Sn2Ge5C in Cmm2, orthorhombic, +1.6% biaxial strain in the (100) plane, other dimensions held; PBEsol; density of states within about 0.2 eV of the Fermi level 0.182 states/eV per atom; energy relative to the unstrained cell 5.706 meV/atom; mean in-plane stress, positive in tension 2.380 GPa
SnAgTa6 in Pm-3, cubic; PBEsol+SOC (remark: doubtful: the average over energy may be far from the value at the Fermi level itself, and can even change the other way); density of states within about 0.2 eV of the Fermi level 1.409 states/eV per atom
WHfSe2Te2 in P3m1, trigonal, on the lattice of VWSe2Te2; r²SCAN+rVV10; density of states within about 0.2 eV of the Fermi level 0.336 states/eV per atom
Pd2WTi3 in Cmmm, orthorhombic; HSE06; density of states within about 0.2 eV of the Fermi level 0.712 states/eV per atom